Calculated properties

At the r2SCAN+rVV10 level, the reaction La-O + NH3 → La-NH2 + H-O of one molecule with one La-O bond in amorphous La<sub>2</sub>Hf<sub>2</sub>O<sub>7</sub> network (at one 2.41 Å bond picked for a low transition state and for a low product, with the attacked La bonded to 6 O, and the leaving O to 1 Hf and 2 La at angles of 86° and 117° to the bond, in the product) (remark: a learned potential made the glass; other bonds change too) shows a leaving-group distance d(La–O_lg) at the attacked La of 3.01 Å, a distance between the attacked La and the N of the molecule of 2.77 Å, a distance between the attacking molecule's nitrogen and the transferring hydrogen of 1.72 Å and a d(O_leaving–H_transferred) of 0.98 Å.
At the r2SCAN+rVV10 level, the reaction La-O + HCl → La-Cl + H-O of one molecule with one La-O bond in amorphous La<sub>2</sub>Si<sub>2</sub>O<sub>7</sub> network (at a 2.46 Å La–O bond taken as representative, attacked La coordinated to 6 O, leaving O to 1 Si and 2 La at angles of 120° and 132° to the bond, FS) (remark: a learned potential made the glass; other bonds change too; the molecule falls apart with no barrier) shows a leaving-group distance d(La–O_lg) at the attacked La of 4.97 Å, a distance between the attacked La and the Cl of the molecule of 3.01 Å, a distance between the attacking molecule's chlorine and the transferring hydrogen of 2.13 Å and a d(O_leaving–H_transferred) of 0.97 Å.